Computed values

gas-phase ligand exchange Rh(MeCp)(chd) + AlCl3 → Rh(chd)Cl + Al(MeCp)Cl2, chd: 1,3-cyclohexadiene by transition-state theory with Eckart tunneling on PBE0-D3(BJ)//ωB97X-D3(BJ) (remark: not checked against measurements; in ωB97M-V at 300 °C it's limited by the products' separation, so only an upper bound; one step's saddle wasn't found in DFT; overstated, as the saddle lies below the reactants) -> log10 of the rate constant in cm³ molecule⁻¹ s⁻¹ (100 °C, high-pressure limit) -26.4, log10 of the rate constant in cm³ molecule⁻¹ s⁻¹ (200 °C, high-pressure limit) -22.6, log10 of the rate constant in cm³ molecule⁻¹ s⁻¹ (300 °C, high-pressure limit) -20.1, log10 of the rate constant in cm³ molecule⁻¹ s⁻¹ (400 °C, high-pressure limit) -18.4
the reactant complex of the gas-phase protolysis RuCl2(CO)3 + HCOOH → Ru(HCOO)Cl(CO)3 + HCl, singlet by ωB97M-V//ωB97X-D3(BJ) (remark: not checked against measurements) -> enthalpy at 298 K relative to the separated reactants -143.1 kJ/mol
niobium carbide (NbC) [#225], titanium diffusion via vacancies, substituting for Nb, as a complex with a vacant Nb site by optB86b-vdW on r2SCAN geometries (remark: not checked against measurements; activation energies built on it missed their lab check) -> migration barrier (in all three dimensions) 5.09 eV, top of the highest hop in which the guest moves (above the lowest guest-vacancy pair) 4.46 eV
Al/P co-doped tetragonal Hf0.5Zr0.5O2 (P42/nmc) with 3.12% Al and 3.12% P on the cation sites, unstressed, disorder represented by a single Hf15Zr15AlPO64 quasirandom cell by r2SCAN+rVV10 (remark: the tetragonal cell is distorted, and is tetragonal only on average) -> volume per cation site 33.17 Å³
Hf2Si2O5N2 glass, reaction Si-O + NH3 → Si-NH2 + H-O of one molecule with one Si-O bond, at one 1.61 Å bond picked for a low product, with the attacked Si bonded to 3 O and 1 N, and the leaving O to 1 Si and 1 Hf at an angle of 97° to the bond by transition-state theory on r2SCAN+rVV10 (remark: not checked against measurements; a learned potential made the glass; other bonds change too; the search is unsure in glasses with a metal; the highest of 2 saddles; includes the molecule's move from another atom, where it may react more easily; no tunnelling or back reaction) -> log10 of the rate constant in s⁻¹ (once the molecule is beside the bond, 400 °C) 4.2, log10 of the rate constant in s⁻¹ (once the molecule is beside the bond, 900 °C) 8.3
SnO2 (P42/mnm) with Mn on 4.17% of the Sn sites (1.1×10²¹ cm⁻³), periodic array of neutral dopants, at the undoped r2SCAN lattice, no spin-orbit coupling by HSE06 on r2SCAN geometries (remark: not checked against measurements) -> mean energy of the majority-spin Mn d level in the conduction band (above the valence band edge) 3.26 eV, bottom of the majority-spin Mn d level in the conduction band (above the valence band edge) 3.15 eV, top of the majority-spin Mn d level in the conduction band (above the valence band edge) 3.31 eV, filling of the majority-spin Mn d level in the conduction band 0.0 %, share on Mn of the majority-spin Mn d level in the conduction band 55 %
ferroelectric o-phase (Pca21) Hf0.5Zr0.5O2 (001) layer between two grounded O-terminated RuO2 (100) contacts, 8 cation planes thick, ordered alloy, rutile RuO2 strained to fit the film, abrupt single-domain model, polarization counted from cubic fluorite, with 1/2 O added for each outermost cation at its top interface, polarized toward the top interface by PBEsol on r2SCAN+rVV10 geometries (remark: the same calculation in HSE06 missed its lab check) -> electron barrier (interface that the polarization points away from) 3.13 eV, electron barrier (interface that the polarization points toward) 3.58 eV, hole barrier (interface that the polarization points away from) 0.95 eV, hole barrier (interface that the polarization points toward) 0.50 eV
indium oxide (In2O3) [#206], bixbyite (Ia-3), pulled along [110], other stress components allowed to relax by r²SCAN (remark: not checked against measurements; earlier instabilities weren't tested) -> engineering tensile strain at the peak stress 15 %
gaseous Si(allyl)(OMe)3, name: (allyl)trimethoxysilane by ωB97M-V//ωB97X-D3(BJ) (remark: not checked against measurements) -> adiabatic ionization energy 8.26 eV
bare (10-10) surface of AlN, ordered monolayer of the thiol C12H10S (R-SH → RS* + H*, R = biphenyl-4-yl, H* on a surface anion), coverage 4.32 molecules nm⁻², 2 per surface cell by rev-vdW-DF2 (remark: this kind of calculation missed its lab check; such changes were mostly too negative) -> change in work function on coating (the step in the vacuum level, with no band bending) -0.65 eV
a (101) superlattice of rutile TiO2 and GeO2, 1 and 3 cation planes in turn, stress-free, space group P21/c, the ideal rutile cell's axes, single domain at 0 K and fixed strain by r2SCAN+rVV10 with PBEsol's Born charges and ε∞ (remark: this method missed its lab check; undoped rutile TiO2 comes out much too soft) -> permittivity between fields of ±1 MV/cm (normal to the layers) 17.8, polarization induced by 1 MV/cm (normal to the layers) 1.49 μC/cm², energy density stored at 1 MV/cm (normal to the layers) 0.75 J/cm³
trimolybdenum silicide (Mo3Si) [#223], cobalt incorporated on the silicon sublattice by PBEsol on r2SCAN geometries (remark: not checked against measurements) -> solution energy (against bulk Co and bulk Si) 1.62 eV
bare (110)-oriented tungsten surface, N atom (in C12H30MoN4; bonded to 2 C and Mo, and to W of the surface) of reacted Mo(NtBu)2(NMe2)2 (split into C10H24MoN3 (on W) and C2H6N (on W)), surface concentration Γ = 0.67 nm⁻² by r2SCAN ΔSCF on r2SCAN+rVV10 geometries (remark: its lab check passed, but had no case like this; other products may be lower) -> core-level N 1s binding energy (from the Fermi level, calibrated to one measured line) 398.03 eV
zinc-blende gallium arsenide, arsenic antisite on the gallium site adjacent to a gallium antisite on the arsenic site, charge +1, spin 1/2, about Cs symmetry, nucleus: Ga with 1 Ga at 2.39 Å and 3 As at 2.45 to 2.47 Å, 2.39 Å from the atom with the most spin by PBEsol on HSE06 geometries (remark: probably depends on the cell's size; sensitive to the k-mesh) -> net spin on the atom (in its Voronoi cell) 0.004 electrons
gas-phase conversion of RuO(NH2)2F2 to RuO(NH2)3F via protonolysis by NH3 with release of HF by ωB97X-D3(BJ) -> reaction entropy at 298 K and 1 bar -6.5 J/(mol K), zero-point contribution to the reaction enthalpy -1.6 kJ/mol
rock-salt PbSe [Fm-3m], Sr on Pb's site by r2SCAN+rVV10 with HSE06 band edges (remark: this method missed its lab check) -> only stable charge 0.00 e
the reaction SiH4* → SiH3* + H* on Si-terminated tetragonal MoSi2(112) precovered with 1.8 C6H6 per nm², 1.65 nm² cell by RPBE//rev-vdW-DF2 (remark: the clean surface's cell may differ in width; it binds differently on the clean surface) -> energy of the transition state less that on the clean surface, both relative to the gas -0.02 eV
reaction Rh(EtCp)(cod)* → Rh(cyclo[CH2CH2CHCHCH2CHCHCH])(EtCp)* + H* on Rh(111) precovered with 5.7 NH per nm², 1.57 nm² cell, cod: 1,5-cyclooctadiene by r2SCAN+rVV10//rev-vdW-DF2 (remark: the same calculation in rev-vdW-DF2 missed its lab check on clean surfaces' barriers; the slab's lower magnetic state isn't used) -> activation barrier from the adsorbed reactant 0.95 eV
AlSc [#221], free-standing (110) slab, 0.24 nm thick,, 1 monolayer by RPBE on rescaled r2SCAN geometries (remark: not checked against measurements; the relaxation wasn't fully converged) -> excess energy over the bulk crystal (0 K) 1.232 eV/atom, excess energy per nominal surface area (0 K) 1.20 J/m²
amorphous phase of In-Ga-Zn-O with 1:3:6 cation stoichiometry, Zn atom (neighbours O at 1.90, 1.91, 1.98 and 2.06 Å; nearest metal Ga at 2.87 Å; 2.47 Å from the defect) at an O vacancy (charge +2; the missing O was bonded to 1 In and 3 Zn; nearest metals Zn at 2.0 Å, Zn at 2.0 Å, In at 2.4 Å, Zn at 2.5 Å and Zn at 2.9 Å) by HSE06 ΔSCF on r2SCAN geometries (remark: not checked against measurements; a learned potential made the glass; without the cell's charged background, about 0.2 eV higher per unit of positive charge) -> core-level Zn 2p binding-energy shift (relative to its element's mean in the defect-free film) 0.30 eV
4H-silicon carbide, magnesium incorporated on the silicon sublattice adjacent to scandium incorporated on the silicon sublattice, 4H polytype, q = -1, S = 1, h and k sites of the Si sublattice, near-C1 symmetry by r2SCAN on HSE06 geometries (remark: such values missed their lab check; the ground state is unsure; not corrected for spin contamination; values under 150 MHz may be the supercell's) -> zero-field splitting D (spin-spin part only) -1706 MHz, size of the zero-field splitting E (spin-spin part only) 104 MHz
amorphous phase of In-Ga-Zn-O with 2:3:1 cation stoichiometry, O atom (neighbours Ga at 1.86 Å (which has 3 O), Ga at 1.90 Å (4 O), In at 2.48 Å (5 O); 3.23 Å from the defect) at an O vacancy holding one H (charge 0; as H on metal; the missing O was bonded to 1 In, 2 Ga and 1 Zn; nearest metals Ga at 1.9 Å, Zn at 2.1 Å, Ga at 2.5 Å, In at 2.7 Å and Ga at 3.3 Å) by r²SCAN (remark: a learned potential made the glass; it may ionize in a larger cell; this form is never the stable one in HSE06) -> net s spin on the atom (in its PAW sphere) 0.011 electrons, net p spin on the atom (in its PAW sphere) 0.063 electrons
hydroxyl-covered β-Ga2O3(010) slab with 5.8 terminal and 5.8 bridging OH per nm² of surface, adsorbed product of the step OH* + MeSO3H → O3SMe* + H2O, surface concentration Γ = 0.73 nm⁻² by r2SCAN on r2SCAN+rVV10 geometries (remark: the product may have lower forms) -> shift of the vacuum level by the adsorbate (relative to the adsorbate-free surface) -0.02 eV
HfZrO4 [Pc], Sc on Hf's site next to Ti on Hf's site, polar orthorhombic phase, Hf and Zr in alternate (001) planes, charge 0, spin 1/2, about C1 symmetry, nucleus: O with 1 Sc at 2.16 Å, 1 Ti at 2.16 Å, 1 Zr at 2.28 Å and 2 O at 2.40 to 2.48 Å, with the most spin by HSE (remark: a lower, rearranged state exists) -> net p spin on the atom (in its PAW sphere) 0.646 electrons
shorted capacitor of polar (Pca21) Hf0.5Zr0.5O2 (001) on Ti-ended TiN(111) and under Ta-ended TaN(111), 8 cation planes thick, ordered alloy, rock-salt TiN and rock-salt TaN strained to fit the film, abrupt single-domain model, polarization counted from cubic fluorite, polarized toward the top interface by TASK on r2SCAN+rVV10 geometries (remark: not checked against measurements) -> out-of-plane electric field in the film (negative if it opposes the polarization) 5.0 MV/cm
amorphous SiO2 with 4.1 OH groups/nm², surface Si atom (bonded to 3 O, and to F of the adsorbate; level with the adsorbate-free surface's top heavy atom) beside adsorbed atomic F, surface concentration Γ = 0.69 nm⁻² by PBEsol ΔSCF on r2SCAN+rVV10 geometries (remark: its lab check passed, but had no case like this; one small patch, and a learned potential made the glass; the surface is metastable, as it has a lower form; a bond of the surface opens) -> core-level Si 2p3/2 binding energy (from the vacuum level of the adsorbate-free surface, calibrated to one measured line) 109.29 eV, core-level Si 2p3/2 binding-energy shift (relative to the substrate's own line) 0.71 eV
surface reaction HCOOH_ads → COOH_ads + H_ads on Ru(0001) with 2.0 × 10¹⁴ cm⁻² of preadsorbed CH2CHCHCH2, periodic surface cell of 1.02 square nanometres by harmonic transition-state theory on r2SCAN+rVV10//rev-vdW-DF2 (remark: the same calculation in rev-vdW-DF2 missed its lab check on clean surfaces' barriers) -> log10 of the forward rate constant in s⁻¹ (200 °C) 12.4, log10 of the forward rate constant in s⁻¹ (300 °C) 12.4, log10 of the forward rate constant in s⁻¹ (400 °C) 12.5, log10 of the backward rate constant in s⁻¹ (300 °C, per site at unit coverages) 3.5
silicon (Si) [#227], B_i at the core of the vacancy-type Frank partial dislocation, Burgers vector 1/3⟨111⟩, line along ⟨110⟩, fault plane (111), core structure: 5/7 ring, with every atom fourfold, one defect per 15.4 Å of line by r²SCAN (remark: not checked against measurements) -> transition level above the bulk valence band (0/-1, at the core) 0.33 eV, transition level above the bulk valence band (+1/-1, in the bulk) 0.64 eV
initially bare wurtzite ZnO(10-10) after replacing 1.5 O per nm² by 2 Br apiece, reaction O(surface) + Br2(g) → 2 Br(surface) + 1/2 O2(g), in-plane supercell area: 1.34 nm2 by RPBE//r2SCAN+rVV10 (remark: not checked against measurements; a rebuilt layer, which a real surface needn't reach) -> mean reaction energy (from zero up to this coverage) -0.87 eV
entrance-channel complex for gas-phase formation of Mo(SiH2Br)Br3 from MoBr4 and SiH2 by insertion, spin triplet by r2SCAN-D4//ωB97X-D3(BJ) (remark: not checked against measurements) -> enthalpy at 298 K relative to the separated reactants -113.0 kJ/mol
parallel bilayer of GaSe-type AlSe on PtSe2 in AbC CaaC stacking, stacking sequence read from the bottom up, capital letters denote anions, lattice-matched by strain by rev-vdW-DF2 (remark: not checked against measurements; sensitive to the choice of valence shells) -> energy relative to AbC AbbA stacking 75.87 meV per unit cell, interlayer spacing between the facing atomic planes 3.781 Å
gallium zinc oxide (amorphous, 1 Ga per 1 Zn), Ga atom (neighbours O at 1.80, 1.83 and 1.89 Å; H at 1.65 Å; nearest metal Zn at 3.11 Å; 1.65 Å from the defect) at an O vacancy holding one H (charge -1; as H on metal; the missing O was bonded to 2 Ga and 2 Zn; nearest metals Ga at 1.7 Å, Zn at 2.1 Å, Ga at 2.3 Å, Zn at 2.4 Å and Zn at 2.8 Å) by r²SCAN (remark: not checked against measurements; a learned potential made the glass; it may ionize in a larger cell; metals trap two of the electrons; without the cell's charged background, about 0.2 eV higher per unit of positive charge; with the core hole its sign may differ) -> initial-state Ga 1s binding-energy shift (relative to its element's mean in the defect-free film) 0.02 eV, initial-state Ga 1s binding-energy shift (relative to the same atom without the defect) 0.21 eV